DFT results

[PBEsol] PbSn2ZnS4 [P4mm, No. 99]: volume = 23 Å³ per atom
[PBEsol] Rb2CaMgSb2 [P-4m2, No. 115] (remark: doubtful): mean electronic relative permittivity = 7.077, long-wavelength refractive index (mean over directions) = 2.660
[HSE06] Sc2InGa2N5 [P-1]: computed smallest direct gap = 3.052 eV
[WC] lead sulphide [R3m, No. 160] (remark: doubtful: the cell is unstable against strain in DFT): elastic constant C11 = 58.50 GPa, elastic constant C12 = 59.83 GPa, elastic constant C13 = 3.82 GPa, elastic constant C33 = 56.18 GPa, elastic constant C44 = 11.62 GPa
[vdW-DF] CdSnSeTe [P63mc, No. 186]: hole mass (harmonic mean over directions) = 0.307 m_e
[r2SCAN] Ag7Al [Fmmm], +4.5% shear strain between [010] and [100]: density of states within about 0.2 eV of the Fermi level = 0.271 states/eV per atom, energy relative to the unstrained cell = 5.389 meV/atom, shear stress = 2.309 GPa
[r2SCAN] TaTiIr10 [Pmmm, No. 47], +1% biaxial strain in the (001) plane: lattice constant a = 3.908 Å, lattice constant b = 3.914 Å, lattice constant c = 11.54 Å, density = 20.23 g/cm³, mean distance to the nearest neighbour = 2.714 Å, shortest distance from Ti to its first shell of neighbours = 2.696 Å
[r2SCAN] La6BiSbO6 [Cm, No. 8] (remark: doubtful): hole mass (harmonic mean over directions) = 0.351 m_e
[PBEsol] MgZrCo2 [Fm-3m, No. 225], +4.5% biaxial strain in the (110) plane, other dimensions held: density of states within about 0.2 eV of the Fermi level = 0.491 states/eV per atom, mean Fermi velocity = 2.977 10⁵ m/s, energy relative to the unstrained cell = 52.67 meV/atom, mean in-plane stress, positive in tension = 12.08 GPa
[r2SCAN] CaMgPH [R-3m]: volume = 19 Å³ per atom
[HSE06] Mg2SnCdSe4 [C2/m, No. 12], -0.75% biaxial strain in the (010) plane: lattice constant a = 13.29 Å, lattice constant b = 4.030 Å, lattice constant c = 6.856 Å, density = 5.469 g/cm³, mean distance to the nearest neighbour = 2.767 Å, shortest distance from Se to its first shell of neighbours = 2.710 Å
[HISS] Sc3Co2Zn [P4/mmm]: volume = 17 Å³ per atom
[MN15-L] Sc3BiN [Pm-3m, No. 221], on the lattice of Sc3InN: density of states within about 0.2 eV of the Fermi level = 0.751 states/eV per atom
[HSE06] Hf2V3Rh [R-3m, No. 166], -0.5% biaxial strain in the (0001) plane: density of states within about 0.2 eV of the Fermi level = 0.294 states/eV per atom, energy relative to the unstrained cell = 0.750 meV/atom, mean in-plane stress, positive in tension = -1.411 GPa
[PET-MAD-S 1.6 (machine-learned potential)] Rb2AsSnH [P21/m]: volume = 32 Å³ per atom
[SevenNet-l3i5 (machine-learned potential)] ordered In0.2Ga0.4Al0.4P [C222, No. 21]: volume = 22 Å³ per atom
[HSE06] Ta2GaC [R-3m]: elastic constant C13 = 121.8 GPa, elastic constant C33 = 303.6 GPa, elastic constant C44 = 25.88 GPa, Poisson's ratio (Hill average) = 0.354, longitudinal speed of sound in a polycrystal = 4.610 km/s, transverse speed of sound in a polycrystal = 2.191 km/s
[GFN1-xTB (tight binding)] B3AlNP3 [Amm2]: shear modulus (Hill average) = 91.89 GPa, Young's modulus (Hill average) = 225.8 GPa, Poisson's ratio (Hill average) = 0.229, Vickers hardness (empirical estimate) = 13.88 GPa, longitudinal speed of sound in a polycrystal = 9.613 km/s, transverse speed of sound in a polycrystal = 5.702 km/s
[r2SCAN] ScIn3S6 [R-3, No. 148], -1% biaxial strain in the (10-10) plane: computed band gap = 1.7 eV
[PBEsol] TiAg2Al [Fm-3m, No. 225]: elastic constant C44 = 81.85 GPa, Poisson's ratio (Hill average) = 0.385
[HSE06] Sr3Sc4O9 [R3, No. 146], on the lattice of Sr3Lu4O9: computed band gap = 5.0 eV
[LDA] Sr2CaB2Se6 [C2/m, No. 12], on the lattice of Ba2CaB2Se6: hole mass (harmonic mean over directions) = 0.585 m_e
[r2SCAN] LiAg2SbSe4 [I-4, No. 82]: hole mass (harmonic mean over directions) = 0.322 m_e
[r2SCAN] SrWO4 [I41/amd], on the lattice of BaWO4: bulk modulus = 29 GPa [observed: unstrained SrWO4 (I41/a): bulk modulus = 64 GPa]